{"compound": "TiSi2", "space_group": "Cmcm", "system": "Pt on Si's site, the lowest of the inequivalent sites, rich limits set by the pure elements or spontaneous vacancies, ignoring other compounds", "method": "r²SCAN", "remark": "not checked against measurements", "solution energy (Ti-rich, Pt from bulk Pt) [eV]": -1.71, "solution energy (Si-rich, Pt from bulk Pt) [eV]": -1.01}
{"compound": "cubic NiSi2", "space_group": "Fm-3m", "system": "point defect F_i, ground-state configuration, F adjacent to 8 Si and 6 Ni, F2 gas as the F reservoir", "method": "r2SCAN+rVV10 on rescaled r2SCAN geometries", "remark": "not checked against measurements", "solution energy (without zero-point energy) [eV]": -0.43, "solution energy (with zero-point energy from r2SCAN) [eV]": -0.42}